Computed values

| crystal | system | functional | remark | reaction energy for chemisorption from the gas, with reaction at the surface (negative = exothermic) [eV] |
|---|---|---|---|---|
| Si2H6 adsorbed on the clean Si-Co-Si-terminated CoSi2(111) surface | coverage 0.91 per nm², reacted: split into SiH3 (on Co) and SiH3 (on Co and Si), 1 Si-Si bond opened | vdW-DF2 | not checked against measurements; other products may be lower | -0.54 |